First-principles data

## BaPbCu₂S₄ in Ama2
r2SCAN results
density: 5.13 g/cm³
cohesive energy: 3.91 eV/atom

## CsZnGaF₆ in Imma
PBE results
density: 4.36 g/cm³
cohesive energy: 3.89 eV/atom

## In₂Te₃ (indium(III) telluride) in Cc
r2SCAN+rVV10 results
density: 5.66 g/cm³
energy above competing phases: -7 meV/atom
cohesive energy: 2.98 eV/atom
measured: In2Te3 (F-43m): density 5.78 g/cm³ (300 K), cohesive energy 2.72 eV per atom (heats of formation)

## Fe₃IrF₁₂ in R-3c
r2SCAN+U results
density: 4.91 g/cm³
energy above competing phases: 8 meV/atom

## Ni3Hg2S2 in I213
r2SCAN results
density: 9.17 g/cm³
cohesive energy: 3.17 eV/atom
states at Fermi level: 0.399 per eV per atom

## Si₂B₂O₇ in C2
r2SCAN results
density: 2.57 g/cm³
energy above competing phases: 14 meV/atom
cohesive energy: 6.57 eV/atom

## KCu₂VS₄ in Ama2
r2SCAN results
density: 3.24 g/cm³
energy above competing phases: -9 meV/atom
cohesive energy: 4.11 eV/atom

## Li3YSb2 in P-3m1
r2SCAN results
density: 4.58 g/cm³
energy above competing phases: -15 meV/atom
cohesive energy: 3.30 eV/atom

## CuTiSnS4 in Imma
PBE results
density: 4.26 g/cm³
energy above competing phases: 19 meV/atom
cohesive energy: 4.22 eV/atom
states at Fermi level: 0.48 per eV per atom

## Ag₃Ni₂F₇ in Amm2
r2SCAN+U results
density: 6.02 g/cm³
energy above competing phases: 9 meV/atom

## Li2CuAs in F-43m
r2SCAN+rVV10 results
density: 4.89 g/cm³
energy above competing phases: 39 meV/atom
cohesive energy: 3.14 eV/atom

## CsInCl3 in Fm-3m
r2SCAN+rVV10 results
density: 3.63 g/cm³
energy above competing phases: 30 meV/atom
cohesive energy: 3.25 eV/atom